Simulation summary

We ran DFT (r2SCAN) on a suspended 1.97 nm diameter [111]-oriented nanowire of Ta [Im-3m] (48-atom repeat unit) and found that its average change in bond distances from the unrelaxed bulk cut to the optimized geometry is -1.3 % and its maximum internuclear distance across the wire is 18.4 Å. When a free-standing 0.81 nm diameter [2-1-10] nanowire of Ta2N [P-3m1] (12 atoms per repeat, as Ta8N4) is calculated with DFT (r2SCAN) (remark: magnetic here, unlike the bulk, perhaps spuriously), the average change in bond distances from the unrelaxed bulk cut to the optimized geometry is -2.2 % and the maximum internuclear distance across the wire is 7.0 Å. We ran DFT (r2SCAN) on a free-standing 2.53 nm diameter [100] nanowire of Al3Sc [Pm-3m] (120 atoms per repeat, as Al90Sc30) and found that its average change in bond distances from the unrelaxed bulk cut to the optimized geometry is -0.4 % and its maximum internuclear distance across the wire is 24.5 Å.